Computed values

[LAK on r2SCAN geometries] non-crystalline InGaZnO4, O atom (neighbours Ga at 1.94 Å (which has 5 O), Zn at 1.97 Å (4 O), In at 2.20 Å (5 O), In at 2.33 Å (4 O); 2.62 Å from the defect) at an O vacancy with one H 2.5 Å away (charge 0; as H on metal; the missing O was bonded to 2 In and 2 Zn; the metals nearest to the vacant site are In at 2.3 Å, Zn at 2.4 Å, Zn at 2.4 Å, In at 2.8 Å and Zn at 2.9 Å) (remark: a learned potential made the glass; it may ionize in a larger cell; this form is never the stable one in HSE06): net s spin on the atom (in its PAW sphere) = 0.010 electrons, net p spin on the atom (in its PAW sphere) = 0.043 electrons